DFT-HSE06 run on triclinic RbCrSn2Cl8 in P-1 finished: calculated least direct gap = 3.00 eV, calculated band gap with spin-orbit coupling = 2.90 eV
DFT-HSE06 run on monoclinic AgCu4(PO4)3 in C2/c finished: calculated least direct gap = 3.14 eV
DFT-HSE06 run on triclinic PtScF6 in P-1 finished: calculated least direct gap = 3.22 eV
DFT-HSE06 run on UOF4 in R3m finished: calculated least direct gap = 4.78 eV, calculated band gap with spin-orbit coupling = 4.31 eV, calculated least direct gap with spin-orbit coupling = 4.33 eV
GW (G0W0 from r²SCAN) run on rhombohedral ordered Hg0.5Cd0.5S in R3m finished: calculated least direct gap = 1.12 eV, quasiparticle weight at valence top = 0.72, quasiparticle weight at conduction bottom = 0.76, calculated band gap with spin-orbit coupling = 1.09 eV, calculated least direct gap with spin-orbit coupling = 1.09 eV
DFT-HSE06 run on C6H10Ag2I2N2S2 in P-1 finished: calculated least direct gap = 2.10 eV, calculated band gap with spin-orbit coupling = 1.91 eV, calculated least direct gap with spin-orbit coupling = 1.97 eV
DFT-HSE06 run on trigonal Tb2GeBr2 in P-3m1 (remark: 4f levels left out) finished: calculated least direct gap = 0.84 eV
DFT-HSE06 run on monoclinic Bi2PdF8 in C2/m finished: calculated least direct gap = 3.83 eV
DFT-HSE06 run on Ba5BiP2 in I4/mcm finished: calculated least direct gap = 0.23 eV
DFT-HSE06 run on monoclinic C18H12Br2S4 in P2_1/c finished: calculated least direct gap = 2.48 eV, calculated band gap with spin-orbit coupling = 2.24 eV
DFT-HSE06 run on Fr2YCuCl6 in Fm-3m finished: calculated least direct gap = 4.60 eV, calculated band gap with spin-orbit coupling = 4.41 eV, calculated least direct gap with spin-orbit coupling = 4.57 eV
DFT-HSE06 run on monoclinic TlRuH2F8 in C2/m finished: calculated least direct gap = 2.70 eV
DFT-HSE06 run on rhombohedral LiTl2Pu3O12 in R-3m finished: calculated least direct gap = 2.32 eV
DFT-HSE06 run on Rb2Eu2BiSb in P4mm finished: calculated least direct gap = 1.54 eV
DFT-HSE06 run on orthorhombic Ca3SnSe4 in Cmmm finished: calculated least direct gap = 2.41 eV, calculated band gap with spin-orbit coupling = 2.37 eV, calculated least direct gap with spin-orbit coupling = 2.37 eV
DFT-HSE06 run on orthorhombic ordered Cs0.75Rb0.25Br in Cmmm finished: calculated least direct gap = 5.51 eV, calculated band gap with spin-orbit coupling = 5.33 eV, calculated least direct gap with spin-orbit coupling = 5.33 eV
DFT-HSE06 run on orthorhombic CsEr2Ag3Te5 in Cmcm (remark: 4f levels left out) finished: calculated least direct gap = 1.78 eV, calculated band gap with spin-orbit coupling = 1.48 eV, calculated least direct gap with spin-orbit coupling = 1.59 eV
DFT-HSE06 run on monoclinic Cs3BP2 in C2/c finished: calculated least direct gap = 2.56 eV, calculated band gap with spin-orbit coupling = 2.50 eV
DFT-HSE06 run on monoclinic MnGa2O4 in C2/m finished: calculated least direct gap = 3.22 eV
DFT-HSE06 run on Rb2Ga2Sb2O7 in P-3m1 finished: calculated least direct gap = 4.75 eV, calculated band gap with spin-orbit coupling = 4.55 eV, calculated least direct gap with spin-orbit coupling = 4.74 eV
DFT-HSE06 run on orthorhombic Y2MnGe4O12 in Cmme finished: calculated least direct gap = 3.40 eV
DFT-HSE06 run on C18H18SiSn in P-1 finished: calculated least direct gap = 5.03 eV, calculated band gap with spin-orbit coupling = 4.99 eV, calculated least direct gap with spin-orbit coupling = 5.02 eV
DFT-HSE06 run on WMn2P12 in C2/c finished: calculated least direct gap = 0.98 eV, calculated band gap with spin-orbit coupling = 0.52 eV, calculated least direct gap with spin-orbit coupling = 0.97 eV
DFT-HSE06 run on hexagonal Na2TcH9 in P-62m finished: calculated least direct gap = 5.61 eV, calculated band gap with spin-orbit coupling = 5.61 eV
DFT-HSE06 run on orthorhombic K3SnIrCl8 in Pmn2_1 finished: calculated least direct gap = 3.07 eV, calculated band gap with spin-orbit coupling = 2.91 eV, calculated least direct gap with spin-orbit coupling = 2.91 eV
r²SCAN+U run on SrNpBr6 in R-3 finished: calculated least direct gap = 2.02 eV, calculated band gap with spin-orbit coupling = 1.86 eV
DFT-HSE06 run on monoclinic KSmP2S6 in P2_1 (remark: 4f levels left out) finished: calculated least direct gap = 3.61 eV
DFT-HSE06 run on cubic Tl6MgCl8 in Fm-3m finished: calculated least direct gap = 3.35 eV, calculated band gap with spin-orbit coupling = 3.14 eV, calculated least direct gap with spin-orbit coupling = 3.14 eV
DFT-r2SCAN run on monoclinic YScPd2Bi2 in Pm finished: calculated least direct gap = 0.23 eV, calculated band gap with spin-orbit coupling = 0.12 eV
GW (G0W0 from r²SCAN) run on orthorhombic perovskite ScCrO3 finished: calculated least direct gap = 3.64 eV, calculated band gap with spin-orbit coupling = 3.56 eV, quasiparticle weight at valence top = 0.71, quasiparticle weight at conduction bottom = 0.73
DFT-HSE06 run on trigonal EuIr2P2 in P3_221 finished: calculated least direct gap = 0.70 eV
DFT-HSE06 run on orthorhombic CsAmMo2O8 in Pccm finished: calculated least direct gap = 3.35 eV